clean (110) facet of W, WCl5 adsorbed on a full inhibitor layer of aniline (bound by aniline → C6H6N* + ½ H2; 2.7 per nm²), less one molecule per cell,, 1.48 nm² supercell | r²SCAN+rVV10 | d(Cl_ads–W_surf), shortest: 2.46 Å | smallest adsorbate–substrate W–W separation: 2.64 Å | Δz of the precursor's W from the undisturbed layer's top heavy atom, positive above it: 0.0 Å | net Bader charge on the adsorbed molecule: -1.84 e
clean WC(0001) (W-terminated), MoCl5 adsorbed on a full inhibitor layer of (dimethylamino)trimethylsilane (bound by SiMe3(NMe2) → SiC4H12N* + CH3*; 1.1 per nm²), 0.88 nm² supercell | r²SCAN+rVV10 | d(Cl_ads–W_surf), shortest: 2.46 Å | Δz of the precursor's Mo from the undisturbed layer's top heavy atom, positive above it: -0.6 Å | net Bader charge on the adsorbed molecule: -1.73 e